Simulation summary

| crystal | symmetry | method | result |
|---|---|---|---|
| Zn8Pt6Mg | R-3, rhombohedral | DFT (r2SCAN) | interband ε2 (3 eV) 9.2; interband ε2 (5 eV) 4.8 |
| C12H10Cl2N6O8 | P-1, triclinic | r2SCAN+rVV10 | formation energy 0.0 eV per atom |
| FeAgF5 | C2/c, monoclinic | r2SCAN+U | Neel temperature 368 K; mean field temperature 586 K; Curie Weiss temperature -396 K; magnon bandwidth 255 meV; fastest magnon speed 27 km/s; slowest magnon speed 9.0 km/s |
| GaCdIBr4 | C2/m, monoclinic | r2SCAN+rVV10 | volume 40 Å³ per atom |
| Ga2CdPt2Li | P-3m1, trigonal | DFT (r2SCAN) | interband ε2 (3 eV) 6.4; interband ε2 (5 eV) 6.3 |
| C10H12Co2N2O10 | P21/c | hybrid DFT (HSE06) | computed band gap 3.5 eV |
| Ba3Al2As4 | Pnma | r2SCAN+rVV10 | mean Bader charge (Ba) 1.33 e; mean Bader charge (Al) 1.99 e; mean Bader charge (As) -2.00 e |
| ThSrRb2Se4 | P2/m, monoclinic | r2SCAN+rVV10 shifted to the HSE06 gap | refractive index at long wavelengths 2.18; electronic permittivity 4.77; refractive index at 589 nm 2.31; birefringence at long wavelengths 0.108; birefringence at 589 nm 0.140; Abbe number 12 |
| Y5NiSb2 | Pnma | r2SCAN+rVV10 | states at the Fermi level per eV per atom of its element (Y 4d) 0.64; states at the Fermi level per eV per atom of its element (Ni 3d) 0.24; states at the Fermi level per eV per atom of its element (Sb 5s) 0.008; states at the Fermi level per eV per atom of its element (Sb 5p) 0.078 |
| IrRuF6 | R-3, rhombohedral | r2SCAN + spin-orbit coupling | spin magnetisation 0.12 T |
| CaCr2P4O14 | P1, triclinic | r2SCAN+U | elastic constant (C24) -4.8 GPa; elastic constant (C25) 8.3 GPa; elastic constant (C26) 30.9 GPa; elastic constant (C34) -16.8 GPa; elastic constant (C35) 1.7 GPa; elastic constant (C36) 4.3 GPa |
| Ga12Rh6Ba | R-3m, rhombohedral | DFT (r2SCAN) | mean Bader basin volume (Ba) 26.6 Å³; mean Bader basin volume (Rh) 19.5 Å³; mean Bader basin volume (Ga) 15.0 Å³ |